Calculations on monoclinic CrBaTeO₆ in C2 with r²SCAN yield a 46 component of the elastic stiffness tensor in Voigt notation of -22.4 GPa.